DFT results

HfZrS3Te (space group Pm), sheet, 2 layers | HSE06+D3 | calculated smallest valence-to-conduction band gap at the same k-point 0.645 eV